DFT results

[DFT-r2SCAN] Zr3TiPt4Si4 in Pm, neutral Ti-on-Zr antisite (next to 6 Pt, 5 Si, 2 Ti and 2 Zr), 24-atom cell: average DOS within approximately ±0.4 eV of the Fermi level = 0.315 states/eV per atom
[MACE-MPA-0 (machine-learned potential)] Al2B2SbP3 in Fmm2: heat of formation = -0.12 eV per atom
[SevenNet-l3i5 (machine-learned potential)] rocksalt HfN in Fm-3m, (001) facet, 11.3 Å slab: surface formation energy = 1.46 J m-2
[MACE-MPA-0 (machine-learned potential)] BaMgGe in P4/nmm, (100) surface, 6.9 Å film: surface formation energy = 0.69 J m-2